Crystal	System	Theory	Remark	Zr-O WBO (bond to leaving group)	q_IAO(central Zr) [e]	IAO atomic charge on the departing O atom [e]
second transition state in the aqueous cleavage of the Zr-O bond of Zr(OH)3-OZr(OH)3 (a cluster model of ZrO2) by two HF	3 further explicit waters, etchant at 1 mol/L, its parts already together, a path on which the metal first binds the new group; at this point: H transfer	ωB97M-V/SMD//B3LYP-D4	the vibrations don't confirm a saddle	0.70	1.78	-0.82